Computed values

| Formula | Method | Remark | Formation energy (against CH4(g), H2O(g) and H2(g)) [eV] |
|---|---|---|---|
| CCHCHCHCCHCH2CO adsorbed on Rh(111) | r2SCAN+rVV10//rev-vdW-DF2 | the same calculation in rev-vdW-DF2 missed its lab check; the slab's lower magnetic state isn't used | 8.05 |